With r²SCAN ΔSCF on r²SCAN+rVV10 geometries, we obtain for a surface O atom (bonded to 2 La, and to Zr of the adsorbate; 0.2 Å below the adsorbate-free surface's top heavy atom) beside the adsorbed product of the step O-Zr(NMe2)3* + H2O → O-Zr(NMe2)2(OH)* + HNMe2 (earlier: Zr(NMe2)4 binds at O-H and loses NMe2 as HNMe2) on La2O3(0001) (hexagonal, hydroxylated, 10.0 OH/nm²) (θ = 0.83 nm⁻²) (remark: its lab check passed, but had no case like this; one of several forms of this termination; the surface is metastable, as it has a lower form; the product may have lower forms; a little less sure, as it converged slowly) a core-level O 1s binding energy (from the vacuum level of the adsorbate-free surface, calibrated to one measured line) of 532.42 eV.
With PBEsol ΔSCF on r²SCAN+rVV10 geometries, we obtain for a surface O atom (bonded to Ti; accepting an H bond from N, accepting 2 H bonds from O; 0.2 Å below the adsorbate-free surface's top heavy atom) beside reacted SiMe3(NEt2) (turned into C7H20NSi (with H from the slab, with no bond to the surface)) on surface-hydroxylated anatase TiO2(001) (4.7 OH_t/nm²) (θ = 0.78 nm⁻²) (remark: its lab check passed, but had no case like this; the real surface's full reconstruction is left out; other products may be lower) a core-level O 1s binding energy (from the vacuum level of the adsorbate-free surface, calibrated to one measured line) of 535.42 eV and a core-level O 1s binding-energy shift (relative to the substrate's own line) of -0.27 eV.